First-principles data

crystal, symmetry, system, theory, formation energy [eV]
Sc4InAl2N7, Cm, "neutral In-on-Al antisite (site 2 of 2), 42-atom cell, from the pure elements", r²SCAN+rVV10, 2.98
Ba2Rh5Ge4, Fmmm, "neutral nitrogen interstitial defect, 33-atom cell, from the pure elements", GGA-PBEsol, 0.47